{"compound": "a-HfO2 on a-Al2O3", "system": "Hf atom (bonded to 6 O at 2.08 to 2.76 Å and 1 Al at 3.09 Å; 2.1 Å from the defect's centre; 0.4 Å into the amorphous HfO2 from the interface) at an O vacancy (charge -2; 0.5 Å into the amorphous Al2O3 from the interface) in a stack", "method": "PBEsol ΔSCF on HSE06 geometries", "remark": "atoms' shifts narrowly missed their lab check; one small model of the interface; the frozen core made Hf's shifts 21% too large in test molecules", "core-level Hf 4f binding-energy shift (relative to the mean line inside the amorphous HfO2 without the defect) [eV]": -1.08, "initial-state part of the Hf 4f shift (relative to the mean line inside the amorphous HfO2 without the defect) [eV]": -0.50, "final-state (screening) part of the Hf 4f shift (relative to the mean line inside the amorphous HfO2 without the defect) [eV]": -0.58}
{"compound": "hexagonal La2O3", "system": "Zn on the La site (Zn(La)), net spin 1 μB at charge -2 and 0 μB at charge -3", "method": "HISS", "remark": "one charge is never the lowest (negative U); the host also self-traps holes; such values missed their lab check", "emission width at 0 K (hole capture at charge -3) [eV]": 0.48}
{"compound": "α-quartz SiO2", "space_group": "P3221", "system": "C on O's site next to P on Si's site, charge 0, spin 1/2, about C1 symmetry, nucleus: C with 1 P at 1.64 Å and 1 Si at 1.77 Å, part of the defect and with the most spin", "method": "PBEsol on HSE06 geometries", "isotropic ¹³C hyperfine coupling a [MHz]": 49.3, "axial ¹³C hyperfine coupling b (A∥ = a + 2b) [MHz]": 62.6, "net spin on the atom (in its Voronoi cell) [electrons]": 0.752}
{"compound": "AlN (0001) growth surface, 2×2, with N adatoms and H surface coverage", "system": "reaction Mg(C5H5)2(g) + H* → MgC5H5* + C5H6(g) (exchange with a surface group; the molecule's C atom bonds to the surface group's H atom, and the rest of the molecule stays on the surface) at a surface N adatom, 1.00 nm² cell", "method": "ωB97M-V//r2SCAN+rVV10", "remark": "not checked against measurements; a higher saddle may lie on the way; the saddle covers only a later part of the step", "activation barrier (from the start of the path) [eV]": 1.43, "transition-state energy (relative to the separated reactants) [eV]": 0.53, "reverse barrier (from the adsorbed products) [eV]": 0.78, "overall barrier (largest rise from any state to a later one, desorption included) [eV]": 1.43}
{"compound": "rhombohedral BaTiO3", "space_group": "R3m", "system": "Hf on Ba's site", "method": "HSE", "remark": "this charge state isn't settled", "distance from the Hf atom to its nearest neighbour, O (charge +2) [Å]": 2.02, "displacement of the Hf atom from the lattice site (charge +2) [Å]": 0.89, "distance from the Hf atom to its nearest neighbour, O (charge +1) [Å]": 2.01, "displacement of the Hf atom from the lattice site (charge +1) [Å]": 0.88}
{"compound": "gas-phase dissociative ionization e⁻ + SnH2(vinyl) → SnH2⁺ (as loosely held pieces) + C2H3 + 2 e⁻", "method": "CCSD(T)//ωB97X-D3(BJ)", "remark": "not checked against measurements", "thermochemical threshold energy at 0 K [eV]": 9.80}
{"compound": "underdense amorphous InGaZnO4 of density 5.53 g/cm³", "system": "In atom (neighbours O at 2.05, 2.15, 2.17 and 2.21 Å; H at 1.81 Å; nearest metal Zn at 3.20 Å; 1.81 Å from the defect) at an O vacancy holding one H (charge +1; as H on metal; the missing O was bonded to 2 In and 1 Zn; nearest metals In at 1.9 Å, In at 2.0 Å, In at 3.2 Å, Zn at 3.4 Å and In at 3.4 Å)", "method": "LAK on r2SCAN geometries", "remark": "such values missed their lab check, which had only other elements; a learned potential made the glass; includes a lasting rearrangement of the glass", "quadrupole coupling C_Q of ¹¹⁵In [MHz]": -178, "field-gradient asymmetry η": 0.34}
{"compound": "amorphous Ga2O3", "system": "O atom (bonded to 3 Ga; 2.84 Å from the defect) at interstitial H (charge -1; as H on metal; nearest metals Ga at 1.6 Å, Ga at 2.4 Å, Ga at 2.6 Å, Ga at 2.9 Å and Ga at 2.9 Å)", "method": "r²SCAN", "remark": "not checked against measurements; a learned potential made the glass; the structure isn't a minimum in HSE06; usually not the lowest form at this charge; without the cell's charged background, about 0.2 eV higher per unit of positive charge; with the core hole its sign may differ", "initial-state O 1s binding-energy shift (relative to its element's mean in the defect-free film) [eV]": -0.40, "initial-state O 1s binding-energy shift (relative to the same atom without the defect) [eV]": -0.08}
{"compound": "fluorinated α-Al2O3(0001), with 10.2 F per nm²", "system": "reaction Al(C2H5)* + F* + Zn(C2H5)2(g) → Al(C2H5)2* + ZnF(C2H5)(g) at a top Al atom (originally bonded to 3 F and 3 O), in a rebuilt form of the surface, 1.37 nm² cell", "method": "r2SCAN+rVV10", "remark": "not checked against measurements; a state may be metastable; the starting site has a lower form; the surface has many rebuilt forms, and lower ones may exist", "reaction energy of the ligand's uptake [eV]": 1.75}
{"compound": "free-standing (010) slab of nonpolar orthorhombic (Pbcn) Hf0.5Zr0.5O2 with 6 cation layers", "system": "indexed on a 4.9 × 5.7 × 5.2 Å cell, Hf and Zr in alternate planes, with 2 H2O taken up on each face per 26 Å² cell", "method": "r2SCAN+rVV10", "remark": "the same calculation in HSE06 missed its lab check; it may have no barrier to the lower form; sensitive to the arrangement of H; only metastable; the k-mesh can miss a band edge", "ionisation energy (from the bulk band edge, face with the higher vacuum level) [eV]": 6.85, "ionisation energy (from the bulk band edge, face with the lower vacuum level) [eV]": 6.27}
{"compound": "amorphous 2:1:1 indium-gallium-zinc oxide", "system": "O atom (bonded to 3 In; 3.59 Å from the defect) at an O vacancy (charge 0; the missing O was bonded to 3 In and 1 Zn; nearest metals Zn at 1.8 Å, In at 1.9 Å, In at 2.1 Å, In at 2.2 Å and In at 3.6 Å)", "method": "r²SCAN", "remark": "such values missed their lab check; a learned potential made the glass; includes a lasting rearrangement of the glass", "quadrupole coupling C_Q of ¹⁷O [MHz]": 3.69, "field-gradient asymmetry η": 0.55}
{"compound": "Si(100)-(2×1), with one H on each dimer atom", "system": "reaction Si-H* + Hf(NEt2)4 → Si-Hf(NEt2)3* + HNEt2 (ligand exchange on a hydrogen-ended surface), 1.18 nm² cell", "method": "HSE06-D3(BJ)//r2SCAN+rVV10", "remark": "not checked against measurements", "adsorption energy before reaction (negative if bound) [eV]": -1.12, "reaction energy (from the separated reactants to the separated products) [eV]": -0.50, "reaction energy (from the separated reactants to the separated products, at the best site found) [eV]": -0.62, "reaction energy (from the separated reactants to the adsorbed products, before desorption) [eV]": -0.80, "desorption energy of the gaseous product [eV]": 0.30}
{"compound": "clean Mo(110)", "system": "reaction SiMe3Cl → SiMe3* + Cl* (SiMe3Cl = chlorotrimethylsilane), 1.12 nm² cell, gas at 10 Pa", "method": "transition-state theory on r2SCAN+rVV10", "remark": "this method missed its lab check on sticking probabilities", "Arrhenius activation energy of the reaction from the adsorbed state (250 °C) [eV]": 0.36, "log10 of the prefactor of the reaction from the adsorbed state in s⁻¹ (250 °C)": 12.1, "log10 of the rate constant of the reaction from the adsorbed state in s⁻¹ (250 °C)": 8.6, "log10 of the reverse rate constant in s⁻¹ (250 °C)": -7.6, "log10 of the reaction probability per collision (250 °C)": -0.5}
{"compound": "electron-induced heterolytic cleavage MoOCl2 → MoCl2⁺ + O⁻ in the gas phase", "method": "B2GP-PLYP-D3(BJ)//ωB97X-D3(BJ)", "remark": "not checked against measurements", "thermochemical threshold energy at 0 K [eV]": 14.07}
{"compound": "amorphous 1:1:4 indium-gallium-zinc oxide", "system": "O atom (bonded to 1 Ga and 3 Zn; 2.54 Å from the defect) at an O vacancy (charge +2; the missing O was bonded to 1 In and 3 Zn; nearest metals Zn at 2.4 Å, Zn at 2.4 Å, Zn at 2.4 Å, In at 2.6 Å and Zn at 3.1 Å)", "method": "r²SCAN", "remark": "not checked against measurements; a learned potential made the glass; includes a lasting rearrangement of the glass; without the cell's charged background, about 0.2 eV higher per unit of positive charge; with the core hole its sign may differ", "initial-state O 1s binding-energy shift (relative to its element's mean in the defect-free film) [eV]": 0.12, "initial-state O 1s binding-energy shift (relative to the same atom without the defect) [eV]": 0.35}
{"compound": "amorphous 3:1:1 indium-gallium-zinc oxide", "system": "O atom (bonded to 3 In at 2.09 to 2.17 Å), defect-free, quenched sample 1", "method": "r2SCAN with semicore states", "remark": "such values missed their lab check; a learned potential made the glass", "quadrupole coupling C_Q of ¹⁷O [MHz]": 4.26}
{"compound": "B-doped layered hexagonal Al0.75Sc0.25N (4.17% of cation sites, layers held flat)", "system": "stress-free, one quasi-random Al34Sc12B2N48 cell", "method": "r²SCAN", "remark": "not checked against measurements", "energy relative to the wurtzite phase [meV per formula unit]": 136.8}
{"compound": "RhF/Rh(111)", "method": "rev-vdW-DF2", "net Bader charge on the adsorbate [e]": -0.14, "work function change on adsorption (one adsorbate per 1.01 nm²) [eV]": 0.67, "highest harmonic wavenumber of the adsorbate [cm-1]": 596}
{"compound": "isolated Ti⁰–Cu⁰ atom pair", "system": "lowest electronic state found, relative to the separate atoms", "method": "scalar-relativistic Hartree-Fock", "remark": "not checked against measurements", "interaction energy (1.1 Å apart) [eV]": 49.10, "interaction energy (1.2 Å apart) [eV]": 32.11, "interaction energy (1.3 Å apart) [eV]": 21.58, "interaction energy (1.4 Å apart) [eV]": 14.96, "interaction energy (1.5 Å apart) [eV]": 10.54, "interaction energy (1.6 Å apart) [eV]": 7.513}
{"compound": "atomic H adsorbed on W(110), with half a layer of O in threefold hollows (2×1)", "system": "coverage 0.88 per nm²", "method": "RPBE", "shortest bond from adsorbate H to surface W [Å]": 1.87}
{"compound": "SiMe2(NMe2)2 adsorbed on TiN(111), with a full layer of O in the places of the next N", "system": "coverage 1.08 per nm², intact", "method": "vdW-DF2", "remark": "an idealized termination; a bond of the surface opens", "shortest bond from adsorbate N to surface Ti [Å]": 2.34}
{"compound": "CsCl-type GaIr", "system": "r2SCAN structure", "method": "HSE06 + Boltzmann transport with a constant mean free path", "remark": "not checked against measurements", "transverse orbital magnetoresistance Δρ/ρ (averaged over three axes, with field times mean free path at 100 T nm) [%]": 1.5, "transverse orbital magnetoresistance Δρ/ρ (averaged over three axes, with field times mean free path at 1000 T nm) [%]": 50, "longitudinal orbital magnetoresistance Δρ/ρ (averaged over three axes, with field times mean free path at 100 T nm) [%]": 0.75, "longitudinal orbital magnetoresistance Δρ/ρ (averaged over three axes, with field times mean free path at 1000 T nm) [%]": 10}
{"compound": "amorphous indium gallium oxide with an atomic In:Ga ratio of 1:5", "system": "O atom (bonded to 3 Ga at 1.86 to 1.93 Å) (the lower in coupling of 2 such), defect-free, quenched sample 1", "method": "HSE06 on r2SCAN geometries", "remark": "such values missed their lab check; a learned potential made the glass", "quadrupole coupling C_Q of ¹⁷O [MHz]": 5.73}
{"compound": "amorphous gallium zinc oxide with an atomic Ga:Zn ratio of 1:1", "system": "Ga atom (bonded to 4 O at 1.83 to 1.92 Å) (the lower in coupling of 2 such), defect-free, quenched sample 2", "method": "HSE06 on r2SCAN geometries", "remark": "such values missed their lab check; a learned potential made the glass", "quadrupole coupling C_Q of ⁷¹Ga [MHz]": -7.7}
{"compound": "a 4-layer stack of InSe in AbbA BccB CaaC AbbA stacking", "system": "sites lettered from the bottom, anions in capitals, in an applied vertical field D/ε0, positive upward, atoms held fixed, steps are vacuum above minus below, without the applied field's own drop", "method": "r2SCAN+rVV10", "remark": "not checked against measurements", "electrostatic potential step at 2 V/nm [mV]": 5774.8}
{"compound": "amorphous 2:3:1 indium-gallium-zinc oxide", "system": "O atom (bonded to 2 Ga and 1 Zn; to 1 In, 2 Ga and 1 Zn without the defect; 3.46 Å from the defect) at interstitial H (charge -1; as a hydroxyl; nearest metals Zn at 2.5 Å, Ga at 2.5 Å, Ga at 2.6 Å, Ga at 2.8 Å and Ga at 3.2 Å)", "method": "HSE06 on r2SCAN geometries", "remark": "such values missed their lab check; a learned potential made the glass; metals trap two of the electrons, and in HSE06 such forms are almost never as stable as charge +1", "quadrupole coupling C_Q of ¹⁷O [MHz]": 4.73}
{"compound": "the reaction HF* → F* + H* on Ru(0001) precovered with 3.9 CO per nm²", "system": "1.02 nm² cell", "method": "harmonic transition-state theory on RPBE//rev-vdW-DF2", "log10 of the backward rate constant in s⁻¹ (300 °C, per site at unit coverages)": 4.7}
{"compound": "the reaction Ir(acac)(CO)2* → Ir(CH3C(O)CC(CH3)O)(CO)2* + H* on Ir(111) precovered with 1.2 acac per nm²", "system": "1.61 nm² cell, acac: acetylacetonate", "method": "rev-vdW-DF2", "C-H distance in the transition state (breaking bond) [Å]": 1.46, "magnitude of the transition state's imaginary frequency (rigid slab) [cm-1]": 687, "net Bader charge on the adsorbate in the transition state [e]": -0.34, "zero-point correction to the forward barrier [eV]": -0.18}
{"compound": "clean Si(001)-(2×1) apart from the reaction site", "system": "reaction H* + H* → H2(g) (recombinative desorption) at the two atoms of one dimer (Si-H and C-H), 2.36 nm² cell", "method": "rev-vdW-DF2//r2SCAN+rVV10", "remark": "not checked against measurements", "reaction energy (to the separated products) [eV]": 1.97, "reaction energy (to the adsorbed products, before desorption) [eV]": 1.93, "desorption energy of the gaseous product [eV]": 0.05}
{"compound": "Ag6 cluster adsorbed on the bare (100) surface of distorted cubic TaN", "system": "lowest form found, unreacted with the surface", "method": "RPBE", "remark": "the same calculation in r2SCAN+rVV10 missed its lab check; a soft, vacancy-free slab, unlike the real crystal", "binding energy per atom against isolated adatoms (positive if bound) [eV]": 0.28, "energy per atom relative to the bulk metal [eV]": 0.42, "binding energy per atom against free atoms (positive if bound) [eV]": 1.60, "energy to split into adsorbed clusters of 4 and 2 atoms [eV]": 0.69, "energy to split into adsorbed clusters of 3 and 3 atoms [eV]": 0.74}
{"compound": "metathesis reaction MoF5 + Al(CH3)3 → Mo(CH3)F4 + Al(CH3)2F in the gas phase", "method": "PW6B95-D3(BJ)//ωB97X-D3(BJ)", "remark": "not checked against measurements", "reaction enthalpy at 298 K [kJ/mol]": -123.7}
{"compound": "reaction of adsorbed NH3 with adsorbed Cl to form adsorbed NH2 and adsorbed HCl on the Si-terminated (111) facet of CoSi2", "method": "harmonic transition-state theory on r2SCAN+rVV10//rev-vdW-DF2", "remark": "the same calculation in rev-vdW-DF2 missed its lab check on barriers", "log10 of the backward rate constant in s⁻¹ (300 °C, per site at unit coverages)": 9.4}